First-principles data

According to r2SCAN, B incorporated on the Ga sublattice next to S incorporated on the N sublattice (B_Ga–S_N) in wurtzite GaN (charge +1, Cs symmetry, local vibrational mode: the 4th highest of 8, mainly a stretch of S-B, in a phonon gap) has a share of the mode's kinetic energy (on the defect's B) of 0.43, a share of the mode's kinetic energy (on an N 1.60 Å from the defect's B) of 0.13, a share of the mode's kinetic energy (on an N 1.59 Å from the defect's B, the higher in share of 2 such) of 0.13, a share of the mode's kinetic energy (on an N 1.59 Å from the defect's B, the lower in share of 2 such) of 0.11, a share of the mode's kinetic energy (on an S 2.09 Å from the defect's B) of 0.03 and an angle of the motion from the c axis (for the defect's B) of 53 degrees. According to r2SCAN, antisite P on the In sublattice next to Sn incorporated on the In sublattice (P_In–Sn_In) in zincblende InP (#216) (charge +1, Cs symmetry, local vibrational mode: the 9th highest of 11, in a phonon gap) has a share of the mode's kinetic energy (on the defect's P) of 0.76, a share of the mode's kinetic energy (on a P 2.26 Å from the defect's P, the highest in share of 3 such) of 0.03, a share of the mode's kinetic energy (on a P 2.26 Å from the defect's P, the 2nd highest in share of 3 such) of 0.03, a share of the mode's kinetic energy (on a P 2.26 Å from the defect's P, the 3rd highest in share of 3 such) of 0.03, a share of the mode's kinetic energy (on a nearby In) of 0.02 and an angle of the motion from a ⟨111⟩ direction (for the defect's P) of 1 degrees. At the r2SCAN level, H at an interstitial site next to H at an interstitial site (H_i–H_i) in rhombohedral perovskite AlLaO3 (charge 0, Ci symmetry, local vibrational mode: the 2nd highest of 5, a hindered rotation of H2, far from harmonic) shows a share of the mode's kinetic energy (on the other of the defect's two H) of 0.51, a share of the mode's kinetic energy (on one of the defect's two H) of 0.49 and an angle of the motion from the c axis (for the other of the defect's two H) of 54 degrees. At the r2SCAN level, Li incorporated on the Zn sublattice next to Si incorporated on the Zn sublattice (Li_Zn–Si_Zn) in zincite (ZnO) (charge +1, Cs symmetry, local vibrational mode: the 4th highest of 8 found about its light atoms, mostly of atoms other than the defect's Si and Li) (remark: further local modes may be missing) shows a share of the mode's kinetic energy (on an O 1.67 Å from the defect's Si, the higher in share of 2 such) of 0.30, a share of the mode's kinetic energy (on an O 1.67 Å from the defect's Si, the lower in share of 2 such) of 0.29, a share of the mode's kinetic energy (on an O 1.66 Å from the defect's Si) of 0.23, a share of the mode's kinetic energy (on an O 1.64 Å from the defect's Si) of 0.14 and a share of the mode's kinetic energy (on the defect's Si) of 0.02. At the r2SCAN level, C incorporated on the O sublattice next to Si incorporated on the Hf sublattice (C_O–Si_Hf) in HfO2 (#29) (charge +1, at a 4-fold site of O, C1 symmetry, local vibrational mode: the 3rd highest of 4) shows a share of the mode's kinetic energy (on an O 1.66 Å from the defect's Si, the higher in share of 2 such) of 0.28, a share of the mode's kinetic energy (on the defect's Si) of 0.18, a share of the mode's kinetic energy (on an O 1.66 Å from the defect's Si, the lower in share of 2 such) of 0.13, a share of the mode's kinetic energy (on an O 1.68 Å from the defect's Si) of 0.11, a share of the mode's kinetic energy (on the defect's C) of 0.10 and a share of the mode's kinetic energy (on an O 1.44 Å from the defect's C) of 0.09. According to r2SCAN, Y incorporated on the La sublattice next to an O self-interstitial (Y_La–O_i) in hexagonal La2O3 (#164) (charge +2, at a 4-fold site of O, C1 symmetry, local vibrational mode: the 2nd highest of 2) (remark: the structure may be metastable in r2SCAN) has a share of the mode's kinetic energy (on an O 1.47 Å from the defect's O, the higher in share of 2 such) of 0.32, a share of the mode's kinetic energy (on the other of the defect's two O) of 0.30, a share of the mode's kinetic energy (on one of the defect's two O) of 0.20, a share of the mode's kinetic energy (on an O 1.47 Å from the defect's O, the lower in share of 2 such) of 0.18 and an angle of the motion from the c axis (for the other of the defect's two O) of 43 degrees. According to r2SCAN, P incorporated on the Si sublattice next to F at an interstitial site (P_Si–F_i) in zincblende Si0.5Ge0.5 (an ordered alloy, charge 0, Cs symmetry, local vibrational mode: the 6th highest of 7, in a phonon gap) has a share of the mode's kinetic energy (on the defect's F) of 0.57, a share of the mode's kinetic energy (on a Si 1.83 Å from the defect's F) of 0.12, a share of the mode's kinetic energy (on a nearby Ge, the higher in share of 2 such) of 0.06, a share of the mode's kinetic energy (on a Ge 2.46 Å from the defect's P) of 0.05, a share of the mode's kinetic energy (on a nearby Ge, the lower in share of 2 such) of 0.03 and an angle of the motion from a ⟨100⟩ direction (for the defect's F) of 13 degrees. At the r2SCAN level, Li incorporated on the Zn sublattice next to Li incorporated on the Zn sublattice (Li_Zn–Li_Zn) in zincblende ZnSe (charge 0, Cs symmetry, local vibrational mode: the highest of 4) shows a share of the mode's kinetic energy (on the defect's Li with the shorter distance to its nearest Se) of 0.95, a share of the mode's kinetic energy (on a Se 2.37 Å from the defect's Li, the higher in share of 2 such) of 0.03, a share of the mode's kinetic energy (on a Se 2.37 Å from the defect's Li, the lower in share of 2 such) of 0.03 and an angle of the motion from a ⟨110⟩ direction (for the defect's Li with the shorter distance to its nearest Se) of 0 degrees.